Simulation summary

rock-salt calcium sulfide | DFT-r2SCAN | crystallographic density Dx 2.59 g/cc | decomposition energy ΔEd (compound minus competing phases) -399 meV atom⁻¹ | cohesive energy per atom 4.98 eV atom⁻¹; vs measured: density 2.59 g/cm³ (cubic, 298 K), cohesive energy 925 kJ/mol (heats of formation)